Simulation summary

Formula & Space group & System & Method & Remark & Result \\
\hline
rearranged form of amorphous HfO2 with F, then modified (added HF: 6.7 per nm²) & - & recoil ejection of HfF5 from the surface, kick along the outward normal to the group HfF5 as a whole with ligands that it shared with its neighbours, which has 2 Hf-F and 3 F-Hf bonds to the surface and whose Hf lies 1.62 Å below the highest atom, 1.19 nm² cell at 0 K, one trajectory after a recoil of 12.83 eV & r²SCAN molecular dynamics & may be off, as the trajectory didn't conserve energy well; a learned potential made the glass & ΔPE at 17.8 fs 1.72 eV; ΔPE at 37.3 fs 3.05 eV; ΔPE at 58.3 fs 3.81 eV; ΔPE at 79.3 fs 4.08 eV; ΔPE at 101.8 fs 4.69 eV; ΔPE at 125.8 fs 5.25 eV \\
breakdown of Mo(CH3)F5 already adsorbed on molybdenum (111) into MoF5* and CH3* & - & - & harmonic transition-state theory on optB88-vdW//rev-vdW-DF2 & the same calculation in rev-vdW-DF2 missed its lab check on barriers; a lower path, on which other bonds change too, may exist; only an estimate, as no saddle converged & log10 k_fwd (s⁻¹) at 200 °C 0.9; log10 k_fwd (s⁻¹) at 300 °C 3.0; log10 k_fwd (s⁻¹) at 400 °C 4.4; common logarithm of the rate constant of the back reaction in s⁻¹ per site, at 300 °C and unit coverages -5.1 \\
amorphous In-Ga oxide (In:Ga = 2:1) & - & O atom (neighbours Ga at 1.93 Å (which has 5 O), In at 2.13 Å (5 O), In at 2.14 Å (5 O); 2.8 Å from the defect) at an O vacancy (charge 0; the missing O was bonded to 2 In and 1 Ga; nearest metals Ga at 1.7 Å, In at 1.9 Å, In at 2.4 Å, In at 3.0 Å and Ga at 3.1 Å), 1 eV broadening, energy scale calibrated to ZnO's measured peak & r²SCAN with a full core hole & such values missed their lab check; a learned potential made the glass & E_onset (O K-edge, σ = 0.25 Mb) 531.04 eV; O K-edge XAS centroid (528–548 eV) 538.67 eV; energy position of peak 1 of 4 in the O K-edge X-ray absorption near-edge structure 533.8 eV; photon energy of O K-edge absorption peak 2 of 4 537.6 eV; energy of the 3rd of 4 peaks in the O K-edge XAS spectrum 540.8 eV; O K-edge XANES peak energy (peak 4 of 4) 547.0 eV \\
interstitial O at the interfaces of SiO2 with both polar surfaces of 4H-SiC & - & 0.6 Å into the amorphous SiO2 from interface 2, the C face, (000-1), of 4H-SiC against SiO2, bonded to 2 Si at charge 0, bonded to 2 Si at charge -2, Fermi level at the VBM of 4H-SiC, against O2 molecules & HSE06 hybrid DFT & one site in one model; the defect moves or rebonds away from this site; not checked against measurements & ΔEf, charge state 0 -2.20 eV \\
the gas-phase protolysis Sc(Me-amd)Cp2 + HCl → ScCp2Cl + HMe-amd & - & HMe-amd: N,N'-dimethylacetamidine, Me-amd: N,N'-dimethylacetamidinate & PBE0-D3(BJ)//ωB97X-D3(BJ) & the same calculation in ωB97M-V missed its lab check on transition metals' reaction enthalpies & ΔH of reaction at 298 K -20.8 kJ mol⁻¹ \\
vitreous WO3 & - & reaction W-O + NH3 → W-NH2 + H-O of one molecule with one W-O bond, at one 1.93 Å bond picked as typical, with the attacked W bonded to 6 O, and the leaving O to 2 W at an angle of 109° to the bond & r²SCAN+rVV10 & not checked against measurements; a learned potential made the glass; its cells are open ones, with large voids; the search is unsure in glasses with a metal & energy of the pre-reaction complex relative to the gas-phase molecule and the bare glass -0.85 eV \\
single Si atom on free-standing graphene, V6 pore, 6 rim C–F terminations (one F per rim atom) & - & - & RPBE-D3(0) on r²SCAN+rVV10 geometries & barely checked against measurements; a lower state that displaces an atom of the sheet isn't counted & E_ads at the preferred site (vs. isolated atom, > 0 if bound) 1.25 eV; energy of the most stable site referenced to the pristine-sheet adatom -0.82 eV \\
a bilayer of WSSe (Se-W-S from the bottom) on WSSe (S-W-Se from the bottom) in AbA BcB stacking & - & under a vertical pressure of 2 GPa, sites lettered from the bottom, anions in capitals & rev-vdW-DF2 & not checked against measurements; sensitive to the choice of valence shells & distance from the top atomic plane of the lower layer to the bottom atomic plane of the upper layer 3.025 angstrom \\
Si(111), with one OH on each top Si atom & - & reaction O-H* + InMe3 → O-InMe2* + CH4 (first ligand exchange), 1.15 nm² cell & r²SCAN+rVV10 & not checked against measurements & reactant adsorption energy (negative if bound) -0.84 eV; final-state energy with the by-product desorbed, referenced to the isolated reactants -1.61 eV; net energy change for adsorption plus surface reaction, starting from separated reactants and excluding product desorption -1.80 eV; ΔE for desorption of the volatile product 0.19 eV \\
bare Ru(0001) & - & band of the symmetric N-C stretch of CH3 bonded to N (4 modes per cell) at the reacting site after the step Hf(NMe2)4 → Hf(NMe2)3* + NMe2*, 1.0 nm² cell & rev-vdW-DF2 & the product may have lower forms & mean length of the bonds involved in the stretch 1.465 angstrom \\
H-passivated Ge(111) slab, one H per top Ge atom, with 6.4 H per square nanometre adsorbed on it & - & 1.25 nm² cell & r²SCAN+rVV10 & a rebuilt layer, which a real surface needn't reach; from a provisional projection & avg. ICOHP (Ge–Ge back bonds, intact), before modification, surface Ge binding 1 added H -5.28 eV; mean ICOHP per intact Ge–Ge back bond in the modified surface, surface Ge carrying 1 added H -5.37 eV \\
HCO_ad on the rhodium (111) facet already bearing Cp ligands at a surface density of 1.9 nm⁻² & - & 1.57 nm² cell & rev-vdW-DF2 & - & closest C(ads)–Rh(surf) contact 2.05 angstrom; closest O(ads)–Rh(surf) contact 2.11 angstrom; intramolecular C–H bond length of the adsorbed species 1.11 angstrom; intramolecular C–O bond length of the adsorbed species 1.30 angstrom \\
the reaction MoCl5* → MoCl4* + Cl* on Si-terminated tetragonal MoSi2(112) precovered with 6.5 CH3 per nm² & - & 1.24 nm² cell & optB88-vdW//rev-vdW-DF2 & the same calculation in rev-vdW-DF2 missed its lab check on clean surfaces' barriers; the layer has a lower arrangement that the search missed; the surface itself rearranges; may include a further rebuilding of the surface; it binds differently on the clean surface & change in apparent activation energy relative to the clean surface, both measured from the gas phase 2.49 eV \\
[La(H3SiO4)(H2O)7]²⁺(aq) ⇌ [La(H3SiO4)(OH)(H2O)6]⁺(aq) + H⁺(aq) & - & ligand, in any protonation state: silicate & r²SCAN-D4/SMD//B3LYP-D4 with no outer waters and a literature proton hydration energy & the same calculation in ωB97M-V/SMD missed its lab check; the method's mean absolute error on like measurements is 4.0 log units & pK_a at 25 °C 9.9 \\
amorphous-phase Ga2O3 & - & Ga atom (bonded to 4 O; 3.67 Å from the defect) at interstitial H (charge +1; as a hydroxyl; nearest metals Ga at 2.3 Å, Ga at 2.6 Å, Ga at 2.7 Å, Ga at 2.7 Å and Ga at 2.9 Å) & LAK on r²SCAN geometries & such values missed their lab check; a learned potential made the glass; the sign means little, as η is near 1 & NQCC C_Q for Ga-71 20.5 MHz \\
free-standing TiO2(110) thin film (rutile, P42/mnm, 6 cation layers) & - & 2×1 cell, bare, doped with 2 La for Ti and 1 O vacancy per 38 Å² cell, dopants in the outermost cation layer & PBEsol on r²SCAN+rVV10 geometries & not checked against measurements & solution energy (taking up hexagonal La2O3 and giving off rutile TiO2) 0.189 eV per La; doping-induced change in the vacuum level difference (dopant-side surface minus opposite surface) -0.24 eV \\
amorphous In-Ga-Zn oxide (In:Ga:Zn = 3:1:1) & - & In atom (bonded to 5 O; 3.69 Å from the defect) at an O vacancy with one H 4.0 Å away (charge -1; as H on metal; the missing O was bonded to 2 In and 2 Zn; the metals nearest to the vacant site are Ga at 1.6 Å, In at 1.6 Å, Zn at 2.1 Å, Ga at 3.2 Å and Zn at 3.4 Å) & r2SCAN meta-GGA & not checked against measurements; a learned potential made the glass; it may ionize in a larger cell; metals trap two of the electrons, and in HSE06 such forms are almost never as stable as charge +1; without the cell's charged background, about 0.2 eV higher per unit of positive charge; with the core hole its sign may differ & In 1s XPS binding energy shift (initial-state approximation) referenced to the mean of all In sites in the defect-free film 0.30 eV; initial-state indium 1s core-electron binding energy minus that of the same atom without the defect -0.15 eV \\
tetragonal (P42/nmc) ZrO2 with Ca on 3.12% of the cation sites and W on 3.12% of the cation sites & - & stress-free, one quasi-random Zr30CaWO64 cell & r²SCAN+rVV10 & - & Bader charge of Ca (average) 1.59 e; Bader charge of Zr (average) 2.70 e; Bader charge of W (average) 3.09 e; Bader charge of O (average) -1.34 e \\
α-cristobalite SiO2(101) with 4.9 single silanols per nm² & - & band of the bend of OH bonded to Si (mixed with the wag of CH2 bonded to C and N; the higher in wavenumber of 2 such; one mode per cell) at the reacting site after the step O-H* + SiMe3(NC4H8) → O-SiMe2(NC4H8)* + CH4, 1.6 nm² cell & r²SCAN+rVV10 & the product may have lower forms & assigned motion's contribution to the vibrational band 63 % \\
porous organosilicate glass (SiCOH) with two methyl groups to three Si (modelled as Si27C18O45H54) & - & reaction Si-O + CH3OH → Si-OCH3 + H-O of one molecule with one Si-O bond, at one 1.62 Å bond picked as typical, with the attacked Si bonded to 3 O and 1 C, and the leaving O to 2 Si at an angle of 150° to the bond & PBE0-D3(BJ) on r²SCAN+rVV10 geometries & barely checked against measurements; the glass is a bond-switching model; probably about 0.2 eV too low, to judge by coupled cluster on molecules & TS energy (relative to the isolated molecule and bare glass) 1.33 eV; E_act with respect to the molecule's most favorable state next to the bond 1.70 eV \\
borosilicate glass with four B to 15 Si (modelled as Si30B8O72) & - & reaction Si-O + H2 → Si-H + H-O of one molecule with one Si-O bond, at one 1.63 Å bond picked as typical, with the attacked Si bonded to 4 O, and the leaving O to 2 Si at an angle of 124° to the bond & r²SCAN+rVV10 & this method missed its lab check on reaction energies; the glass is a bond-switching model & change in Gibbs free energy on reaction at 1 bar per gaseous species and 25 °C 1.89 eV; change in Gibbs free energy on reaction at 1 bar per gaseous species and 400 °C 2.31 eV; change in Gibbs free energy on reaction at 1 bar per gaseous species and 900 °C 2.86 eV \\
one sulfur atom introduced into the amorphous Ta4N5 structure & - & in one cell, at the highest saddle of the easiest endless path, with nearby atoms N 1.60, Ta 2.45, Ta 2.47, Ta 2.66, Ta 2.92, Ta 3.12 Å away, without zero-point energy & r2SCAN meta-GGA & not checked against measurements; a site's energy may be too low, if the glass itself settled; a most stable site has a host atom moved to another place, and a lower one may have been missed; for H in metallic glasses such barriers are mostly above the measured ones; a learned potential made the glass & activation energy for diffusion Qd 4.92 eV \\
hydroxyl-terminated hexagonal La2O3(0001) with a surface OH density of 10.0 nm⁻² & - & band of the antisymmetric La-O stretch of O bonded to Hf and three La (one mode per cell) at the reacting site after the step O-HfCl3* + H2O → O-HfCl2(OH)* + HCl (earlier: HfCl4 binds at O-H and loses Cl as HCl), 1.2 nm² cell & r²SCAN+rVV10 & such values missed their lab check in r2SCAN+rVV10; one of several forms of this termination; the product may have lower forms; less sure, as it couples to atoms that were held & band position (harmonic approximation) 435 cm-1; harmonic band position after H → D exchange 426 cm-1 \\
InGaZnO4 (IGZO) & P2/m, #10 & complex of a nitrogen dopant on an oxygen site and a nitrogen dopant on an oxygen site, Ga and Zn ordered in rows, charge +1, spin 1/2, on the O site with 2 Ga and 2 Zn at a mean 1.99 Å and the O site with 2 Ga and 2 Zn at a mean 1.99 Å, about C2h symmetry, nucleus: In with 6 O at 2.17 to 2.22 Å, 5.34 Å from the atom with the most spin, mean of 4 alike & r²SCAN on HSE06 geometries & - & indium-115 quadrupole coupling constant eQV_zz/h 128 MHz; N↑ − N↓ in the atom's Voronoi cell 0.000 electrons \\
Ti5Si3 & P63/mcm & Cr migration by the interstitial mechanism & r2SCAN meta-GGA & - & μ(Cr) at the transition state 1.44 μ_B; relaxation volume at the saddle point 12.3 Å³; shortest Cr-Ti interatomic distance at the saddle point 2.27 angstrom \\
cubic Y2O3 & Ia-3 & Ge on Y's site next to Hf on Y's site, charge -2, on the Y site with 6 O at 2.28 Å and the Y site with 6 O at 2.25 to 2.33 Å & r2SCAN meta-GGA & such values missed their lab check & O 1s XPS binding energy shift from the pristine host (initial-state approximation, one atom 3.9 Å away from the defect center) -1.30 eV; O 1s XPS binding energy shift from the pristine host (initial-state approximation, one atom 4.0 Å away from the defect center) -0.22 eV; O 1s XPS binding energy shift from the pristine host (initial-state approximation, one atom 4.7 Å away from the defect center) -0.63 eV \\
bare Ti(0001) substrate & - & ordered monolayer of the carboxylic acid C13H26O2 (R-COOH → RCOO* + ½ H2, R = dodecyl), 4.49 molecules per nm², 1 per cell & rev-vdW-DF2 & not checked against measurements; r2SCAN+rVV10's magnetism here may be an artefact; a carboxylate has bent over, and binds through its carbon too; without spin, though the layer may be magnetic & reaction energy per molecule relative to the uncoated surface and gas-phase molecules (negative = favorable) -5.83 eV; grafting energy per unit area from the vapour onto the ungrafted surface (negative = favourable) -26.2 eV/nm² \\
TiN(111), with a full layer of NH in the places of the next N & - & Cl atom (in AlCl2; bonded to Al; accepting an H bond from N; one of 2 alike) of the adsorbed product of the step N-H* + AlCl3 → N-AlCl2* + HCl, coverage 1.08 per nm² & r²SCAN+rVV10 & an idealized termination; the product may have lower forms & chlorine–aluminum bond length 2.18 angstrom; H···A hydrogen-bond length (accepted from N) 2.17 angstrom; height z (z = 0 at the top heavy atom of the adsorbate-free surface) 2.8 angstrom \\
La,Nb-codoped polar orthorhombic HfO2 (Pca2₁) with 6.25% La and 6.25% Nb on the cation sites & - & (001) film at 0% biaxial strain, one quasi-random Hf28La2Nb2O64 cell, uniform polarization reversal with oxygen crossing the cation planes, through Pbcm & GGA-PBEsol & the same calculation in r2SCAN+rVV10 missed its lab check; real films switch at far lower fields & intrinsic coercive field for forward switching, from the steepest slope of the energy path 17.5 MV/cm; intrinsic coercive field from max. dE/dP along the path, backward switching 16.8 MV/cm \\
gaseous BF3(py) & - & name: trifluoro(pyridine)boron & G0W0@ωB97X-D3(BJ)//ωB97X-D3(BJ) & - & negative of the energy of occupied level 1 relative to vacuum, counted from the highest, degenerate levels grouped 10.9 eV; negative of the energy of occupied level 2 relative to vacuum, counted from the highest, degenerate levels grouped 11.8 eV; negative of the energy of occupied level 3 relative to vacuum, counted from the highest, degenerate levels grouped 12.7 eV; negative of the energy of occupied level 4 relative to vacuum, counted from the highest, degenerate levels grouped 13.3 eV; negative of the energy of occupied level 5 relative to vacuum, counted from the highest, degenerate levels grouped 13.9 eV; negative of the energy of occupied level 6 relative to vacuum, counted from the highest, degenerate levels grouped 14.4 eV \\
(0001) surface of β-Si3N4 bearing 6.0 NH2 and 6.0 NH per square nanometer & - & band of the symmetric N-C stretch of CH3 bonded to N (2 modes per cell) at the reacting site after the step N-H* + HfCp(NMe2)3 → N-Hf(C5H5)(NMe2)2* + HNMe2, 1.5 nm² cell & GGA-PBEsol & not checked against measurements; the product may have lower forms & integrated IR absorption intensity per cell, polarised along the surface normal 11 km/mol \\
amorphous In-Ga-Zn oxide (In:Ga:Zn = 1:2:1) & - & O atom (bonded to 2 In and 2 Zn; 2.66 Å from the defect) at an O vacancy with one H 3.9 Å away (charge -1; as H on metal; the missing O was bonded to 1 In and 2 Ga; the metals nearest to the vacant site are In at 1.4 Å, Ga at 1.7 Å, Zn at 2.2 Å, Ga at 2.8 Å and Zn at 3.6 Å) & r2SCAN meta-GGA & such values missed their lab check; a learned potential made the glass; metals trap two of the electrons, and in HSE06 such forms are almost never as stable as charge +1; the sign means little, as η is near 1 & ¹⁷O quadrupole coupling constant (C_Q) 2.37 MHz; ηQ 0.94 \\